{"compound": "amorphous GeSe2", "system": "reaction Ge-Se + H2O → Ge-OH + H-Se of one molecule with one Ge-Se bond, at one 2.39 Å bond picked as typical, with the attacked Ge bonded to 4 Se, and the leaving Se to 2 Ge at an angle of 78° to the bond, at the transition state", "method": "r2SCAN+rVV10", "remark": "a learned potential made the glass; the highest of 2 saddles", "imaginary wavenumber with the rest of the glass held still [cm-1]": 80, "distance from the attacked Ge to the leaving Se [Å]": 3.18, "distance from the attacked Ge to the molecule's O [Å]": 2.06, "distance from the molecule's O to the transferred H [Å]": 1.03, "distance from the leaving Se to the transferred H [Å]": 2.04}
{"compound": "x = 1.75 composition of a-SiOₓ modeled by Si40O70", "system": "reaction Si-Si + HBr → Si-Br + H-Si of one molecule with one Si-Si bond, at the TS, representative 2.38 Å Si–Si bond, attacked Si with 3 O + 1 Si neighbours, leaving Si with 3 O + 1 Si neighbours at 107°, 108°, 118° to the bond", "method": "r2SCAN+rVV10", "remark": "the glass is a bond-switching model; other bonds change too", "imaginary wavenumber with the rest of the glass held still [cm-1]": 755, "distance from the attacked Si to the leaving Si [Å]": 2.73, "distance from the attacked Si to the molecule's Br [Å]": 2.89, "distance from the molecule's Br to the transferred H [Å]": 1.89, "distance from the leaving Si to the transferred H [Å]": 1.91}
{"compound": "a-HfAl2O5", "system": "reaction Al-O + H2 → Al-H + H-O of one molecule with one Al-O bond, at one 1.73 Å bond picked for a low product, with the attacked Al bonded to 4 O, and the leaving O to 3 Al at angles of 116° and 125° to the bond, at the transition state", "method": "r2SCAN+rVV10", "remark": "a learned potential made the glass; the attacked bond doesn't fully break", "imaginary wavenumber with the rest of the glass held still [cm-1]": 1016, "distance from the attacked Al to the leaving O [Å]": 1.82, "distance from the attacked Al to the molecule's attacking H [Å]": 1.82, "distance from the molecule's attacking H to the transferred H [Å]": 1.12, "distance from the leaving O to the transferred H [Å]": 1.16}
{"compound": "amorphous HfSiO4", "system": "reaction Hf-O + CH3OH → Hf-OCH3 + H-O of one molecule with one Hf-O bond, at one 1.87 Å bond picked for a low product, with the attacked Hf bonded to 6 O, and the leaving O to 2 Hf at an angle of 149° to the bond, at the transition state", "method": "r2SCAN+rVV10", "remark": "a learned potential made the glass; other bonds change too; the attacked bond doesn't fully break", "imaginary wavenumber with the rest of the glass held still [cm-1]": 791, "distance from the attacked Hf to the leaving O [Å]": 2.00, "distance from the attacked Hf to the molecule's O [Å]": 2.20, "distance from the molecule's O to the transferred H [Å]": 1.11, "distance from the leaving O to the transferred H [Å]": 1.40}
{"compound": "a-Hf2Si2O5N2", "system": "reaction Hf-O + HCl → Hf-Cl + H-O of one molecule with one Hf-O bond, at one 2.02 Å bond picked for a low transition state, with the attacked Hf bonded to 3 O and 2 N, and the leaving O to 1 Si and 1 Hf at an angle of 104° to the bond, at the transition state", "method": "r2SCAN+rVV10", "remark": "a learned potential made the glass; the attacked bond doesn't fully break", "imaginary wavenumber with the rest of the glass held still [cm-1]": 240, "distance from the attacked Hf to the leaving O [Å]": 2.06, "distance from the attacked Hf to the molecule's Cl [Å]": 3.03, "distance from the molecule's Cl to the transferred H [Å]": 1.30, "distance from the leaving O to the transferred H [Å]": 1.96}
{"compound": "a-C:H with 36 at.% H (modeled as C96H54)", "system": "reaction C=C + NH3 → C(NH2)-CH of one molecule with one C=C bond, at one 1.35 Å bond picked as typical, with the attacked C bonded to 3 C, and the double bond's other C to 1 H and 2 C at angles of 120° and 124° to the bond, at the transition state", "method": "r2SCAN+rVV10", "remark": "the glass is a bond-switching model", "imaginary wavenumber with the rest of the glass held still [cm-1]": 1160, "distance from the attacked C to the double bond's other C [Å]": 1.52, "distance from the attacked C to the molecule's N [Å]": 1.53, "distance from the molecule's N to the transferred H [Å]": 1.14, "distance from the double bond's other C to the transferred H [Å]": 1.62}
{"compound": "hydrogenated amorphous silicon carbide (SiC:H) with 42% H (modelled as Si40C44H60)", "system": "reaction Si-CH3 + CH3OH → Si-OCH3 + CH4 of one molecule with one Si-CH3 bond, at one 1.85 Å bond picked for a low transition state, with the attacked Si bonded to 4 C, and the leaving C to 3 H and 1 Si at angles of 105°, 111° and 116° to the bond, at the transition state", "method": "r2SCAN+rVV10", "remark": "the glass is a bond-switching model", "imaginary wavenumber with the rest of the glass held still [cm-1]": 1226, "distance from the attacked Si to the leaving C [Å]": 2.12, "distance from the attacked Si to the molecule's O [Å]": 1.90, "distance from the molecule's O to the transferred H [Å]": 1.18, "distance from the leaving C to the transferred H [Å]": 1.41}
{"compound": "a-GeS2", "system": "reaction Ge-S + NH3 → Ge-NH2 + H-S of one molecule with one Ge-S bond, at the transition state, at one 2.42 Å Ge–S bond picked for a low product, with the attacked Ge bonded to 2 S, and the leaving S to 2 Ge at 89° to the bond", "method": "r2SCAN+rVV10", "remark": "a learned potential made the glass; the highest of 2 saddles", "imaginary wavenumber with the rest of the glass held still [cm-1]": 238, "distance from the attacked Ge to the leaving S [Å]": 4.36, "distance from the attacked Ge to the molecule's N [Å]": 1.82, "distance from the molecule's N to the transferred H [Å]": 2.53, "distance from the leaving S to the transferred H [Å]": 1.35}